Simulation summary

## WTiIr2O8 [Cmm2], -1% biaxial strain in the (100) plane
DFT-PBEsol results
strain energy: 4.419 meV atom⁻¹
avg. in-plane stress (+ = tension): -6.227 GPa

## Co$_2$PdCu$_2$ [C2/m, #12], spins 120° spiral
DFT-PBEsol results
calculated band gap: 0.00 eV

## Fe5PdNi6 [Cmmm], -1.5% uniaxial strain along [100]
DFT-PBEsol results
length of lattice vector a: 3.479 angstrom
b lattice parameter: 10.73 angstrom
lattice constant c: 7.135 angstrom
calculated density: 9.201 g/cm³
average nearest-neighbor distance: 2.463 angstrom
shortest Ni–neighbor distance in the first coordination shell: 2.437 angstrom

## Ga$_2$Al$_5$P$_7$ [R3m, #160]
DFT-PBEsol results
min. optical phonon freq. at Γ (imag. as negative): 51.22 1/cm

## Cu2GeS2Te2Zn [C2], +1.2% isotropic strain within the (001) plane
PBEsol+D3(BJ) results
strain energy: 2.180 meV atom⁻¹
avg. in-plane stress (+ = tension): 1.218 GPa

## BaLi$_4$As$_2$ [R$\bar{3}$m, #166]
DFT-PBEsol results
E$_{form}$: -0.84 eV/atom

## Nb$_2$MoAl [Pm$\bar{3}$m, #221]
DFT (r2SCAN) results
calculated density: 7.586 g/cm³
average nearest-neighbor distance: 2.758 angstrom
length of lattice vector a: 6.466 angstrom

## CaTiCl$_6$ [R$\bar{3}$, #148]
SevenNet-l3i5 (machine-learned potential) results
C44: 15.98 GPa
Voigt-Reuss-Hill Poisson ratio ν$_{VRH}$: 0.170
longitudinal wave speed c$_L$ in a polycrystal: 3.382 km s⁻¹
v$_t$ (polycrystal): 2.133 km s⁻¹
elastic Debye temperature θ$_D$: 234.4 K

## Mg$_4$ZnSeTe$_4$ [Cm, #8], +0.75% biaxial strain in the (001) plane
DFT-PBEsol results
calculated band gap: 1.92 eV

## AlB$_2$P$_3$ [P6$_3$mc, #186]
hybrid DFT (HSE06) results
calculated direct band gap: 2.009 eV

## LaAgPb$_2$Al [I$\bar{4}$m2, #119], on the lattice of LaAgGa2Al
DFT (r2SCAN) results
near-Fermi-level density of states (DOS, window half-width ≈ 0.2 eV): 0.400 states/eV per atom

## B$_2$Al$_3$InN$_6$ [P1, #1]
DFT-PBEsol results
cell volume per atom: 9.4 Å3/atom

## ZrPt$_2$Se$_6$ [C2/m, #12]
r2SCAN+rVV10 results
E$_{form}$: -0.78 eV/atom

## Na$_2$TiN$_2$ [P$\bar{3}$m1, #164], on the lattice of Cu2TiN2
hybrid DFT (HSE06) results
remark: doubtful: the result may have an error that comes from the set-up or the analysis
Hill-averaged shear modulus G$_H$: 70.61 GPa
polycrystalline Young's modulus (Hill): 179.2 GPa
C11: 400.5 GPa
C12: 164.4 GPa
C13: 93.13 GPa
C33: 82.91 GPa

## Ta3Ti3Ir2 [R32]
r2SCAN+rVV10 results
E$_{form}$: -0.59 eV/atom

## Al$_5$As$_4$Sb [I$\bar{4}$, #82], +1.5% uniaxial strain along [001]
DFT-PBEsol results
electron effective mass m*: 0.32 m0

## FeMgSe [P$\bar{3}$m1, #164]
LDA (VWN) results
net magnetic moment μ: 0.74 μB/atom

## PbSiGe$_2$ [Pmm2, #25]
DFT (r2SCAN) results
cell volume per atom: 26.2 Å3/atom

## Cs2Li2NiPdSe4 [Pmm2]
hybrid DFT (HSE06) results
calculated band gap: 1.63 eV

## ZrSiSe$_4$ [I4$_1$/amd, #141]
SevenNet-0 (machine-learned potential) results
E$_{form}$: -0.68 eV/atom

## Cu$_2$ZnSiTe$_2$Se$_2$ [Fmm2, #42], at 8 GPa
GW (G0W0 from HSE06) results
calculated band gap: 1.12 eV

## LuAgSi [P$\bar{6}$2m, #189], +1.12% shear strain between [1-100] and [11-20]
revTPSS results
near-Fermi-level density of states (DOS, window half-width ≈ 0.2 eV): 0.150 states/eV per atom

## Zn5Ir6Al [Immm], +1% uniaxial strain along [100]
r2SCAN+D3(BJ)-ATM results
near-Fermi-level density of states (DOS, window half-width ≈ 0.4 eV): 0.655 states/eV per atom
strain energy: 1.196 meV atom⁻¹
uniaxial stress (tension positive): 2.890 GPa

## Fe$_4$PtPdNi$_2$ [Cmmm, #65], at 10 GPa
DFT-PBEsol results
net magnetic moment μ: 1.58 μB/atom

## MnCoLi2 [P4/mmm]
rVV10 results
E$_{form}$: 0.27 eV/atom

## Hg$_2$GeS$_4$ [I$\bar{4}$2m, #121]
rVV10 results
calculated band gap: 0.92 eV

## FeCo$_2$B [Pnma, #62], +0.5% biaxial strain in the (100) plane
DFT-PBEsol results
length of lattice vector a: 5.161 angstrom
b lattice parameter: 6.517 angstrom
lattice constant c: 4.370 angstrom
calculated density: 8.338 g/cm³
average nearest-neighbor distance: 2.032 angstrom
shortest Co–neighbor distance in the first coordination shell: 2.016 angstrom

## NiCu$_2$Al$_3$ [P4/mmm, #123], on the lattice of AuCu2Al3
DFT-PBEsol results
near-Fermi-level density of states (DOS, window half-width ≈ 0.2 eV): 0.313 states/eV per atom

## FeCu$_7$ [Fm$\bar{3}$m, #225]
MACE-MPA-0 (machine-learned potential) results
remark: without LO-TO splitting
highest phonon wavenumber at q = 0 (without LO–TO splitting): 240 1/cm

## Ga$_5$Al$_3$Se$_7$S [P3m1, #156], +4.5% shear strain between [11-20] and [0001]
optB88-vdW results
calculated band gap: 0.85 eV

## In$_2$AlGa$_3$Se$_6$ [P1, #1], P1 order
MACE-MPA-0 (machine-learned potential) results
remark: doubtful: it includes the strain energy of another functional's geometry
configurational energy (Cm ordering taken as zero): -3.974 meV atom⁻¹

## 1T-NbTe$_2$ [P$\bar{3}$m1, #164]
optB88-vdW results
near-Fermi-level density of states (DOS, window half-width ≈ 0.2 eV): 0.708 states/eV per atom
average Fermi velocity: 3.998 10⁵ m/s